DFT results

Within DFT-r2SCAN, RbCdSbBr₃Cl₃ (P1) is found to have a θ<sub>D</sub> from the mean sound velocity of 118.5 K.
Tl2HfCl4I2 (C2/m) was studied in PET-OMat-S (machine-learned potential), where its θ<sub>D</sub> from the mean sound velocity equals 87.69 K.
Within SevenNet-0 (machine-learned potential), monoclinic Ca<sub>5</sub>NbO<sub>6</sub> (C2/m) is found to have a θ<sub>D</sub> from the mean sound velocity of 525.3 K.
Within PET-OMAD-S (machine-learned potential), tetragonal Ba<sub>12</sub>AlZn<sub>2</sub> (I4/m) is found to have a θ<sub>D</sub> from the mean sound velocity of 115.2 K.